Formula & Functional & Remark & Result \\
\hline
amorphous 56.8ZrO2-29.5SiO2-13.6La2O3 (mol%) & r2SCAN+rVV10 & a learned potential made the glass & mass density 4.848 g/cm^3; elastic modulus (E) 90.8 GPa; average cation coordination number 5.85; average nearest-neighbor bond length 2.141 Å; formation energy E_f -3.51 eV atom⁻¹ \\
a-Si0.59B0.41O1.013N0.522 & r2SCAN+rVV10 & a learned potential made the glass & mass density 2.274 g/cm^3; elastic modulus (E) 89.0 GPa; average cation coordination number 3.53; average nearest-neighbor bond length 1.579 Å; formation energy E_f -2.08 eV atom⁻¹ \\
amorphous As49Te51 & r2SCAN+rVV10 & a learned potential made the glass & mass density 5.361 g/cm^3; elastic modulus (E) 19.7 GPa; ⟨CN⟩ 2.57; average nearest-neighbor bond length 2.638 Å; formation energy E_f 0.122 eV atom⁻¹ \\
Fe80P20 amorphous alloy & r2SCAN & a learned potential made the glass & mass density 7.114 g/cm^3; ⟨CN⟩ 12.2; average nearest-neighbor bond length 2.570 Å; formation energy E_f -0.102 eV atom⁻¹ \\
amorphous Si75Al17Zr8 oxide & r2SCAN+rVV10 & a learned potential made the glass & mass density 2.542 g/cm^3; elastic modulus (E) 73.2 GPa; average cation coordination number 4.11; average nearest-neighbor bond length 1.685 Å; formation energy E_f -3.02 eV atom⁻¹ \\
a-Si10Ge6Te49Se35 & r2SCAN+rVV10 & a learned potential made the glass & mass density 4.783 g/cm^3; elastic modulus (E) 16.2 GPa; ⟨CN⟩ 2.40; average nearest-neighbor bond length 2.543 Å; formation energy E_f -0.0815 eV atom⁻¹ \\
amorphous Sn37Zn33Ga30 oxide & r2SCAN+rVV10 & a learned potential made the glass & mass density 6.022 g/cm^3; elastic modulus (E) 117 GPa; average cation coordination number 5.04; average nearest-neighbor bond length 2.001 Å; formation energy E_f -1.79 eV atom⁻¹ \\
amorphous 25.8Ta2O5-30.2ZnO-28.9TiO2-15.1WO3 (mol%) & r2SCAN+rVV10 & a learned potential made the glass & mass density 6.367 g/cm^3; elastic modulus (E) 89.4 GPa; average cation coordination number 5.30; average nearest-neighbor bond length 1.951 Å; formation energy E_f -2.73 eV atom⁻¹ \\
Mo74Ti21Zr5 amorphous alloy & r2SCAN & a learned potential made the glass & mass density 8.581 g/cm^3; ⟨CN⟩ 12.9; average nearest-neighbor bond length 2.906 Å; formation energy E_f 0.207 eV atom⁻¹ \\
amorphous 68.6TiO2-14.3Al2O3-17.1GeO2 (mol%) & r2SCAN+rVV10 & a learned potential made the glass & mass density 3.904 g/cm^3; elastic modulus (E) 128 GPa; average cation coordination number 5.30; average nearest-neighbor bond length 1.896 Å; formation energy E_f -3.02 eV atom⁻¹ \\
a-Si0.7Y0.18Ca0.12O0.768N0.681 & r2SCAN+rVV10 & a learned potential made the glass & mass density 3.312 g/cm^3; elastic modulus (E) 124 GPa; average cation coordination number 4.68; average nearest-neighbor bond length 1.979 Å; formation energy E_f -2.27 eV atom⁻¹ \\
a-Ge18Si9Te59.9Se13.1 & a learned potential & - & mass density 4.835 g/cm^3; atomic number density ρ0 28.45 atoms/nm³; ⟨r⟩ 2.609 \\